[r2SCAN+rVV10] Ba2GeSbTe5 [No. 36]: electric field gradient (EFG) Vzz at germanium nuclei = -4.35 ×10²¹ V/m², Ge-site field-gradient asymmetry parameter = 0.62, magnitude of the Ge quadrupole coupling constant = 20.6 MHz, frequency of the uppermost Ge NQR line = 3.33 MHz, electric field gradient (EFG) Vzz at antimony nuclei = -10.0 ×10²¹ V/m², Sb-site field-gradient asymmetry parameter = 0.62